Calculated properties

Task: estimate the r2SCAN+U result for trigonal PbMn2O6 (space group P-31m).
Answer: effective mass of holes in the a–b plane 5.3 m₀ and m_h* (∥ c) 4.2 m₀